DFT results

compound, symmetry, system, method, remark, result
ordered AlSb0.5As0.5, P-4m2, "Mn-for-Al substitution, ordered compound, μi set to the pure elements", rev-vdW-DF2 with HSE06 band edges, not checked against measurements, defect formation energy E^f for a mid-gap Fermi level 1.46 eV; thermodynamically stable charge state at EF = E_VBM + Eg/2 0.00 e
"interfacial In in the Mo(110)/Ta-TaN(0001) coincidence interface (Ta-terminated TaN, WC structure type)", -, "1.05 nm² of interface per solute atom, surface cell ratio 15:14, relative rotation 0.4°, residual TaN strain 1.4% / -0.7%", DFT-r2SCAN, "not checked against measurements; an idealized interface, with no sites tried inside the TaN; the host has moments that may be an artifact", "E_seg^FS, solute from a bulk substitutional site in Mo to the Mo fracture surface (negative = binding) -2.24 eV"